Calculated properties

Q: What does r²SCAN give for CdZnO2 in P21?
A: The atomic volume is 12.5 Å³ per atom.

Q: What does r²SCAN give for MgCu₂In in P6₃/mmc, #194?
A: The atomic volume is 16.5 Å³ per atom.

Task: estimate the r2SCAN+rVV10 result for C₂₀H₃₀N₂O₆P₂ in P1̄, #2.
Answer: atomic volume 9.0 Å³ per atom

Task: estimate the r2SCAN+rVV10 result for NaICl₆ in C2/c, #15.
Answer: atomic volume 27.2 Å³ per atom

Task: estimate the r²SCAN result for KAlGe₃O₈ in Cm, #8.
Answer: atomic volume 10.4 Å³ per atom

Q: What does r2SCAN+rVV10 give for Sr₈As₅I in I4̄, #82?
A: The atomic volume is 30.8 Å³ per atom.

Task: estimate the r2SCAN+rVV10 result for NaCaBrCl₂ in P2₁/m, #11.
Answer: atomic volume 28.5 Å³ per atom

Q: What does r2SCAN+rVV10 give for Rb₃BiSc₂Se₆ in C2/m, #12?
A: The atomic volume is 28.6 Å³ per atom.

Q: What does r²SCAN give for RhIn₅ in Pmma, #51?
A: The atomic volume is 22.7 Å³ per atom.

Task: estimate the r²SCAN result for PdGa₂Al in Cmcm, #63.
Answer: atomic volume 16.3 Å³ per atom

Q: What does r²SCAN give for Au4In3Si in Pmm2?
A: The atomic volume is 20.1 Å³ per atom.

Task: estimate the r²SCAN result for Rh2Zn5 in Pbam.
Answer: atomic volume 14.5 Å³ per atom

Q: What does r²SCAN give for Cd(SH)Cl in Pmn21?
A: The atomic volume is 19.7 Å³ per atom.

Q: What does r²SCAN give for La₂MgAl in Imm2, #44?
A: The atomic volume is 28.7 Å³ per atom.

Task: estimate the r2SCAN+U+rVV10 result for K₂PbMnCl₆ in C2/m, #12.
Answer: atomic volume 28.2 Å³ per atom

Q: What does r²SCAN give for MgIn₃Sn₄ in P4/mmm, #123?
A: The atomic volume is 26.0 Å³ per atom.

Q: What does r2SCAN+rVV10 give for Am2OCl8 in Immm?
A: The atomic volume is 30.2 Å³ per atom.

Task: estimate the r2SCAN+rVV10 result for Li₃PaI₂Cl₆ in C2/m, #12.
Answer: atomic volume 27.0 Å³ per atom

Task: estimate the r²SCAN result for SrMgAu₄Al₂ in R3̄m, #166.
Answer: atomic volume 20.1 Å³ per atom

Q: What does r2SCAN+U give for Sr2CrO3Cl in P4/nmm?
A: The atomic volume is 15.6 Å³ per atom.

Q: What does r2SCAN+U give for BaUMoO6 in C2/c?
A: The atomic volume is 16.9 Å³ per atom.

Task: estimate the r²SCAN result for ordered SrMg₂Ge₁.₅Si₀.₅ in P4̄m2, #115.
Answer: atomic volume 23.2 Å³ per atom

Q: What does r²SCAN give for CaMg8Cu4 in I4/mmm?
A: The atomic volume is 18.8 Å³ per atom.

Task: estimate the r2SCAN+rVV10 result for FrPaZrTe5 in Pmma.
Answer: atomic volume 35.2 Å³ per atom